Simulation summary

With OFR2, we obtain for Sn_Si in iridium silicide (Ir2Si) (space group Pnma) (1 out of 8) (remark: doubtful: it includes the strain energy of another functional's geometry) a substitution energy of 2.1 eV.
With DFT-HSE06, we obtain for a (010)-oriented surface of Al2B2N3As (space group Cm) (film thickness 6.6 Å) a theoretical smallest direct gap of 1.784 eV.